Computed values

Calculations on the (100) surface of tetragonal sodium zinc antimonide (P4/nmm, No. 129) (6.6 Å thin film) with DFT-PBEsol yield a surface energy σ of 0.5 J m-2.

Calculations on the (010) surface of monoclinic GeHfO₄ (P2₁/m, No. 11) (7.8 Å thin film) with MACE-MPA-0 (machine-learned potential) yield a surface energy σ of 0.5 J m-2.

Calculations on the (100) surface of orthorhombic magnesium silicon nitride (Pna2₁, No. 33) (5.3 Å thin film) with DFT (LDA) (remark: doubtful: it includes the strain energy of another functional's geometry) yield a surface energy σ of 1.9 J m-2.

Calculations on the (110) surface of tetragonal Zr₂CN (P4/mmm, No. 123) (9.2 Å thin film) with DFT (LDA) (remark: doubtful: it includes the strain energy of another functional's geometry) yield a surface energy σ of 1.8 J m-2.

With DFT-PBE, we obtain for the (100) surface of monoclinic NbAsP (C2/m, No. 12) (12.1 Å thin film) a surface energy σ of 1.5 J m-2.

Calculations on the (101̄0) surface of trigonal La₂Pd₄CdPb (P3̄m1, No. 164) (8.1 Å thin film) with revPBE (remark: doubtful: it includes the strain energy of another functional's geometry) yield a surface energy σ of 1.0 J m-2.

Calculations on the (112̄0) surface of trigonal B₂AsSb (P3m1, No. 156) (3.6 Å thin film) with PBEsol+D3(BJ) (remark: doubtful: it includes the strain energy of another functional's geometry) yield a surface energy σ of 1.3 J m-2.

With DFT (LDA), we obtain for the (110) surface of Ga2S3 (Imm2) (13.7 Å film) a surface energy σ of 0.6 J m-2.

With SevenNet-0 (machine-learned potential), we obtain for the (001) surface of LiCoAs (P4/nmm) (6.1 Å film) a surface energy σ of 0.3 J m-2.

Calculations on the (100) surface of HfWO4 (P-1) (10.0 Å film) with PET-OMAD-S (machine-learned potential) yield a surface energy σ of 1.8 J m-2.

With PBE+D3(BJ), we obtain for the (100) surface of orthorhombic Ga₂PSb (Pmn2₁, No. 31) (8.3 Å thin film) (remark: doubtful: it includes the strain energy of another functional's geometry) a surface energy σ of 0.6 J m-2.

With DFT-r2SCAN, we obtain for the (100) surface of monoclinic MgCdZnO₃ (P2₁/m, No. 11) (11.0 Å thin film) a surface energy σ of 2.0 J m-2.

With r2SCAN+D3(BJ), we obtain for the (010) surface of orthorhombic calcium zirconium sulfide (Pnma, No. 62) (3.7 Å thin film) (remark: doubtful: it includes the strain energy of another functional's geometry) a surface energy σ of 0.6 J m-2.

With DFT-PBEsol, we obtain for the (112̄0) surface of rhombohedral dibarium nitride (R3̄m, No. 166) (7.8 Å thin film) a surface energy σ of 0.2 J m-2.

With PET-OMAD-S (machine-learned potential), we obtain for the (010) surface of monoclinic barium pernitride (C2/c, No. 15) (8.7 Å thin film) a surface energy σ of 0.6 J m-2.

With PET-OMAD-S (machine-learned potential), we obtain for the (112̄0) surface of rhombohedral NbSiC₂ (R3m, No. 160) (9.6 Å thin film) a surface energy σ of 2.0 J m-2.